crystal & space group & system & theory & remark & nearest-neighbour Y–S distance, charge state 0 [angstrom] & off-center displacement of Y (charge state 0) [angstrom] \\
\hline
tungstenite (WS$_{2}$) & P6$_{3}$/mmc, No. 194 & Y atom occupying a W lattice site & r2SCAN+rVV10 & this charge state isn't settled & 2.56 & 0.02 \\